DFT results

r²SCAN+rVV10 gives Na2Cd12S15 in P1 a net moment of 0.0 μB per atom.
PBEsol predicts that titanium arsenide in P63/mmc, No. 194 has a net moment of 0.0 μB per atom.
r²SCAN+rVV10 predicts that TiGeMoS4 in P3m1 (remark: the magnetic order is undecided) has a net moment of 0.1 μB per atom.
r²SCAN+U gives VB2O4 in Cc a net moment of 0.0 μB per atom.
r2SCAN predicts that Mn2Co3Ir in P3m1, No. 156 has a net moment of 2.3 μB per atom.
r2SCAN predicts that Ba2ZnO3 in C2/c, No. 15 has a net moment of 0.0 μB per atom.
r2SCAN gives Nb2PdSn2 in I4/mmm, No. 139 a net moment of 0.0 μB per atom.
r2SCAN gives LuAl3O6 in Pnma, No. 62 a net moment of 0.0 μB per atom.
r²SCAN+rVV10 gives Si3S7 in P-1, No. 2 a net moment of 0.0 μB per atom.
r²SCAN+U+rVV10 predicts that K4Mg2OsTaO6F6 in I4/mmm has a net moment of 0.0 μB per atom.
r2SCAN gives calcium tin oxide in R3c, No. 161 a net moment of 0.0 μB per atom.
r²SCAN+rVV10 predicts that BiCuTiO4 in Pmc21, No. 26 has a net moment of 0.0 μB per atom.
r²SCAN+U+rVV10 gives ScV2O6 in Cm, No. 8 (remark: the magnetic order is undecided) a net moment of 0.1 μB per atom.
r2SCAN predicts that Li4InO2 in Immm, No. 71 has a net moment of 0.0 μB per atom.
r2SCAN gives α-manganese(II) telluride a net moment of 0.0 μB per atom.
r²SCAN+rVV10 predicts that Cu2O2(SeO4) in P42/mcm, No. 132 has a net moment of 0.2 μB per atom.
r2SCAN gives GeSi2N4 in R-3m, No. 166 a net moment of 0.0 μB per atom.
r2SCAN gives Na4B2O5 in C2/c, No. 15 a net moment of 0.0 μB per atom.
r2SCAN gives Mo4CrMnFe2Pt8 in P4/mmm, No. 123 (remark: the magnetic order is undecided) a net moment of 0.4 μB per atom.
r2SCAN gives V2NiCu in P4/nmm, No. 129 a net moment of 0.0 μB per atom.
r2SCAN gives tetragonal zircon BVO in I41/amd, No. 141 a net moment of 0.0 μB per atom.
r²SCAN+rVV10 gives Zn3NiTe5 in P3m1, No. 156 (remark: the magnetic order is undecided) a net moment of 0.0 μB per atom.
r2SCAN predicts that pyrite-type ZnSe2 in Pa-3 has a net moment of 0.0 μB per atom.
r2SCAN predicts that YScTiO5 in Pbam, No. 55 has a net moment of 0.0 μB per atom.
r²SCAN+rVV10 predicts that RbBC8 in P-6 has a net moment of 0.0 μB per atom.
r2SCAN gives Rh5Pt in Cmmm, No. 65 a net moment of 0.0 μB per atom.
r2SCAN gives Zn2Co3IrS8 in R-3m, No. 166 a net moment of 0.0 μB per atom.
r²SCAN+U gives Ti2Ge2O5 in P-4m2, No. 115 a net moment of 0.0 μB per atom.
r2SCAN predicts that Cu2GeO5 in Pm (remark: the magnetic order is undecided) has a net moment of 0.0 μB per atom.
r²SCAN+U+rVV10 gives Cr2SnO5 in Cmcm, No. 63 a net moment of 0.0 μB per atom.
r2SCAN gives BaIn2RuO6 in C2/m, No. 12 (remark: the magnetic order is undecided) a net moment of 0.2 μB per atom.
r2SCAN gives Cd4MnFe4Al6S20 in C2, No. 5 a net moment of 0.1 μB per atom.